DFT results

| Formula | Case | Functional | Remark | Result |
|---|---|---|---|---|
| Pca2₁ Hf0.5Zr0.5O2 with 6.25% Ge on the cation sites | Hf15Zr15Ge2O64 SQS (one configuration), (111) film strained biaxially by -1%, collective polarization reversal, anions crossing the cation planes, Pbcm-mediated | r2SCAN | not checked against measurements | switching barrier 167.3 meV per formula unit; energy of the reversed state relative to the start, with the dopants left in place -4.1 meV per formula unit; spontaneous polarization (half the charge switched along c) 78.1 μC/cm² |
| CCO(ads) → C2(ads) + O(ads) on the Mo(111) surface | - | optB88-vdW//rev-vdW-DF2 | the same calculation in rev-vdW-DF2 missed its lab check | activation barrier from the adsorbed reactant 0.63 eV |
| a-In-Ga-O (cation ratio In:Ga = 3:1) | 18 Ga atoms, quenched sample no. 3, free of defects | r2SCAN | not checked against measurements; a learned potential made the glass | mean initial-state Ga 1s binding-energy shift (of the 15 bonded to 4 O, relative to the mean of all) 0.00 eV; mean initial-state Ga 1s binding-energy shift (of the 3 bonded to 5 O, relative to the mean of all) -0.02 eV |
| gaseous AsOF2⁺ | singlet, cation of: difluorooxoarsenic | ωB97X-D3(BJ) | - | Hirshfeld charge on the As atom 1.11 e; Hirshfeld charge on the O atom -0.12 e; Hirshfeld charge on each F atom 0.01 e |
| OSG network (SiCOH) of composition Si27C18O45H54 with 1.5 silicon atoms per CH3 group | reaction Si-CH3 + HF → Si-F + CH4 of one molecule with one Si-CH3 bond, avg. over 3 typical bond sites | r²SCAN on r²SCAN+rVV10 geometries | barely checked against measurements; the glass is a bond-switching model; probably about 0.2 eV too low, to judge by coupled cluster on molecules | transition-state energy (relative to the free gas and the empty glass) 1.52 eV; activation barrier (from the molecule's lowest state beside the bond) 1.87 eV |
| a-In-Zn-O (cation ratio In:Zn = 1:5) | O atom (bonded to 2 In and 2 Zn; 3.23 Å from the defect) at interstitial H (charge -1; as H on metal; nearest metals Zn at 1.7 Å, Zn at 1.7 Å, In at 2.7 Å, In at 3.0 Å and Zn at 3.0 Å) | LAK on r²SCAN geometries | such values missed their lab check; a learned potential made the glass; usually not the lowest form at this charge | quadrupole coupling C_Q of ¹⁷O -2.12 MHz |
| germanium | F interstitial (F_i), at the measured lattice, charge +1, atom: Ge with 1 F at 1.90 Å and 3 Ge at 2.42 to 2.43 Å, 1.9 Å from the defect | HSE06 ΔSCF on r²SCAN geometries | such values missed their lab check; one k-point can split like atoms by about 0.3 eV | core-level Ge 2p binding-energy shift (relative to the perfect crystal) 1.02 eV |
| SiFI2(ads) → SiI2(ads) + F(ads) on Ni-terminated δ-Ni2Si(100) (axes b < a < c) | - | rev-vdW-DF2 | this method missed its lab check | activation barrier from the adsorbed reactant 1.55 eV |
| O-site F dopant in a-InGaZnO4 | O site, first coordination shell in the undefected structure: 2 Ga (1.89, 1.89 Å) + 1 In (2.20 Å) | DD-PBE0 | a learned potential made the glass; not checked against measurements; one site in one model | reaction energy of filling the O vacancy (negative if favourable) (from ½F2, charge 0 when empty and +1 when filled, Fermi level at the conduction band minimum) -4.34 eV; reaction energy of filling the O vacancy (negative if favourable) (from ½F2, charge +2 when empty and +1 when filled, Fermi level at the conduction band minimum) -4.34 eV |
| polar orthorhombic (Pca21) HfO2 | (111) film at -2% biaxial strain, single domain, axis 1 the long one and 3 along the polarization as counted from fluorite | r2SCAN | not checked against measurements | elastic constant C11 448 GPa; elastic constant C22 436 GPa; elastic constant C33 419 GPa; elastic constant C23 146 GPa; elastic constant C13 139 GPa; elastic constant C12 182 GPa |
| 2×1-reconstructed Si(001), otherwise Cl-terminated | reaction C2H2(g) → C2H2* (addition to dangling bonds; one C atom bonds to each site) at the two atoms of one dimer (bare Ge and bare Ge), in-plane supercell area 2.36 nm² | transition-state theory on ωB97M-V//r²SCAN+rVV10 with a CCSD(T) cluster correction | r2SCAN+rVV10 missed its lab check on barriers | log10 of the rate constant of crossing the barrier in s⁻¹ (from the adsorbed state, 800 °C) 10.6; log10 of the rate constant of crossing the barrier in s⁻¹ (from the adsorbed state, 1000 °C) 10.9 |
| the reaction N2H4* → 2 NH2* on Ru(0001) precovered with 1.3 PhEt per nm² | 1.59 nm² cell, PhEt: ethylbenzene | RPBE//rev-vdW-DF2 | - | activation barrier from the adsorbed reactant 0.32 eV; reverse activation barrier from the separately adsorbed products 1.98 eV |
| alpha-aluminum oxide | P replacing O (P_O), M_tot = 0 μ_B at q = +3, M_tot = 1 μ_B at q = +2, metastable state at q = +3 | HISS | it has rearranged away from the named sites; one charge is never the lowest (negative U); such values missed their lab check | emission width at 0 K (electron capture at charge +3) 0.78 eV; emission width at 0 K (hole capture at charge +2) 0.68 eV |
| amorphous SiO2 with 4.1 OH per nm² | HfCl4 adsorbed on a full inhibitor layer of (3-aminopropyl)triethoxysilane (bound by APTES + H* → SiC7H18NO2* + C2H6O; 1.4 per nm²), less one molecule per cell,, 1.45 nm² cell, gas at 10 Pa | transition-state theory on optB88-vdW//r²SCAN+rVV10 | not checked against measurements; one patch of a glass that a learned potential made; the slab has a lower form; with estimated vibrations | log10 of the equilibrium fractional coverage by the intact molecule, ignoring reactions (250 °C) 0.0 |
| wurtzite AlN with Ca on 8.33% of the cation sites and Hf on 8.33% of the cation sites | (0001) film at 0% biaxial strain, one quasi-random Al40Ca4Hf4N48 cell, single domain | r2SCAN | not checked against measurements | piezoelectric constant e33 1.67 C/m²; piezoelectric constant e31 -0.62 C/m²; piezoelectric constant e15 -0.33 C/m²; piezoelectric constant e31,f of a clamped film -1.29 C/m² |
| H_O in a-GaZnO (Ga:Zn = 1:1) | Zn–H–Zn bridge in charge state 0, bonds of 1.63 and 1.64 Å, min. H···O separation 2.76 Å | r2SCAN | a learned potential made the glass | Bader charge of H -0.42 e |
| amorphous InGaZnO_x (In/Ga/Zn molar ratio 4/2/3) | In atom (bonded to 5 O; 2.26 Å from the defect) at an O vacancy holding two H (charge +2; as one H on metal and a hydroxyl; the missing O was bonded to 3 In; nearest metals In at 2.0 Å, In at 2.2 Å, In at 2.2 Å, Ga at 3.0 Å and Zn at 3.1 Å) | LAK on r²SCAN geometries | such values missed their lab check, which had only other elements; a learned potential made the glass | quadrupole coupling C_Q of ¹¹⁵In 196 MHz |
| gaseous Ta(OH)4 | name: tetrahydroxotantalum | ωB97X-D3(BJ) | - | Hirshfeld charge on the Ta atom 0.72 e; Hirshfeld charge on each hydroxo ligand -0.18 e; Hirshfeld spin population on the Ta atom 0.84; Hirshfeld spin population on each hydroxo ligand 0.04 |
| amorphous InGaZnO_x (In/Ga/Zn molar ratio 1/3/6) | Ga atom (neighbours O at 1.81, 1.82 and 1.82 Å; nearest metal Ga at 2.78 Å; 1.75 Å from the defect) at an O vacancy (charge +1; the missing O was bonded to 2 Ga and 1 Zn; nearest metals Ga at 1.7 Å, Ga at 1.8 Å, Zn at 2.6 Å, Zn at 3.2 Å and Ga at 3.3 Å) | LAK on r²SCAN geometries | not checked against measurements; a learned potential made the glass; the isotropic part lacks core polarization; this form is never the stable one in HSE06 | isotropic ⁶⁹Ga hyperfine coupling 678 MHz; principal ⁶⁹Ga hyperfine value (smallest in size) 618 MHz; principal ⁶⁹Ga hyperfine value (middle in size) 620 MHz; principal ⁶⁹Ga hyperfine value (largest in size) 797 MHz |
| H2O2 on Si(111) whose top Si atoms each carry one H | coverage 0.87 per nm², reacted: split into 2 × OH (on Si), 1 O-O bond opened | r²SCAN+rVV10 | not checked against measurements; other products may be lower | reactive adsorption energy from the gas (negative if exothermic) -4.33 eV |
| 3C-SiC (F-43m) with As on 0.926% of the Si sites (4.5×10²⁰ cm⁻³) | periodic array of neutral dopants, at the undoped r2SCAN lattice, site symmetry -43m | r2SCAN | not checked against measurements | mean nearest-neighbor distance of As 1.930 Å; displacement of As from the lattice site 0.00 Å; mean nearest-neighbor distance of the replaced atom in the undoped host 1.887 Å |
| T-phase (P42/nmc) Hf0.5Zr0.5O2 (001) film with 6 layers of metal ions and vacuum on both sides | indexed on a 3.6 × 3.6 × 5.2 Å cell, Hf and Zr in alternate planes, at +3% biaxial strain, bare, held to its symmetry | one-shot HSE06 on r²SCAN+rVV10 orbitals and geometries | not checked against measurements; keeps its phase only while its symmetry is held; the k-mesh can miss a band edge | electron affinity (from the bulk band edge, mean of both faces) 3.11 eV |
| wurtzite Al0.67Sc0.33N(0001) thin-film capacitor with its top and bottom Mo(110) electrodes shorted together | 8 cation planes thick, ordered alloy with zigzag chains of the rarer cation, bcc Mo strained to fit the film, abrupt single-domain model, with 1 N added for each outermost cation at its top interface, polarized toward the top interface | PBEsol on r²SCAN+rVV10 geometries | the same calculation in HSE06 missed its lab check | electron barrier (interface that the polarization points away from) 0.88 eV; electron barrier (interface that the polarization points toward) 1.75 eV; hole barrier (interface that the polarization points away from) 2.04 eV; hole barrier (interface that the polarization points toward) 1.17 eV |
| monoclinic (P21/c) ZrO2 with Ga on 6.25% of cation sites and F on 3.12% of anion sites | zero stress, one Zr30Ga2O62F2 special quasirandom structure (SQS) | LDA | - | mean static permittivity (at fixed strain) 19.0; lowest principal static permittivity (at fixed strain) 15.8; middle principal static permittivity (at fixed strain) 20.1; highest principal static permittivity (at fixed strain) 21.0 |